First-principles data

gas-phase dissociative ionization e⁻ + Mg(NMe2)(OH) → Mg(OH) + NMe2⁺ + 2 e⁻ | PBE0-D3(BJ)//ωB97X-D3(BJ) (remark: not checked against measurements; a ground state's spin is unsure; the ion is taken intact, though it has a lower isomer) | thermochemical threshold energy at 0 K 11.32 eV
atomic nitrogen adsorbed on cobalt (0001) | RPBE//rev-vdW-DF2 (remark: the same calculation in rev-vdW-DF2 missed its lab check) | formation energy (against NH3(g) and H2(g)) 0.83 eV
initially bare β-Si3N4(10-10), after replacing 0.8 N per nm² by 3 Cl each, 1.32 nm² cell | r2SCAN+rVV10 (remark: a rebuilt layer, which a real surface needn't reach) | shift of the vacuum level from the unmodified surface (against the potential deep in the slab) -0.04 eV
MgCl(NH2) → MgCl + NH2 (gas phase) | ωB97M-V//ωB97X-D3(BJ) (remark: not checked against measurements) | bond dissociation energy at 0 K 3.61 eV
monoclinic HfO2(-111) with hydroxyl coverages of 2.3 OH/nm² (terminal) and 2.3 OH/nm² (bridging), reaction O-H* + O-MoO2Cl* → (O)2MoO2* + HCl (later ligand exchange; following O-H* + MoO2Cl2 → O-MoO2Cl* + HCl; the grafted Mo is bonded to two O of the surface), 1.31 nm² surface cell | rev-vdW-DF2//r2SCAN+rVV10 (remark: not checked against measurements) | reaction energy (to the separated products) 1.70 eV | reaction energy (to the separated products, at the best site found) 1.49 eV | reaction energy (to the adsorbed products, before desorption) 2.70 eV
solid Cu3(C5HF6N2)3 (C5HF6N2 has SMILES FC(F)(F)c1cc(C(F)(F)F)[n-]n1), crystal of discrete molecules packed in P-1, 2 f.u. in the primitive cell | rev-vdW-DF2 | density 2.384 g/cm³ | lowest optical phonon wavenumber at Γ 15 cm-1
LaCoGe3 (space group I4mm), r2SCAN structure | r2SCAN + spin-orbit coupling | mean Fermi velocity 5.21 ×10⁵ m/s
SiO2(101) surface (α-cristobalite) bearing 4.9 OH/nm² as single silanols, reaction O-SiH(NMe2)2* + H2O + H2O → O-SiH(NMe2)(OH)* + HNMe2 + H2O (co-reactant's ligand exchange; following O-H* + SiH(NMe2)3 → O-SiH(NMe2)2* + HNMe2; the grafted Si is bonded to one O of the surface), 1.63 nm² surface cell | HSE06-D3(BJ)//r2SCAN+rVV10 (remark: not checked against measurements) | co-adsorption energy of both molecules before reaction (negative if bound) -1.31 eV | reaction energy (from the separated reactants to the separated products) -0.11 eV | reaction energy (from the separated reactants to the separated products, at the best site found) -0.47 eV | reaction energy (from the separated reactants to the adsorbed products, before desorption) -1.09 eV | desorption energy of both gaseous products 0.98 eV
gaseous V(SH)⁻, quartet, anion of: (sulfanyl)vanadium | ωB97X-D3(BJ) | V-S distance 2.408 Å
elemental tantalum (space group Im-3m, cubic), W_{Ta} defect | optB86b-vdW on r2SCAN geometries (remark: not checked against measurements) | solution energy (against bulk W) -0.17 eV
H solute at the Σ9 (221)[1-10] STGB in bcc Mo, interstitial occupancy, solute areal density of 1.12×10¹⁴ cm⁻² | r2SCAN meta-GGA | shortest H-Mo distance 1.92 Å | Bader charge of the H solute -0.48 e | expansion normal to the boundary, relative to the clean one 0.02 Å
clean Si(001)-(2×1) surface, reaction As (adatom) + Si (top layer) → As (top layer) + Si (adatom) (an adatom's exchange into the top layer), 2.36 nm² surface cell | HSE06-D3(BJ)//r2SCAN+rVV10 (remark: not checked against measurements; a bare dimer is flat rather than buckled in some state) | reaction energy -0.26 eV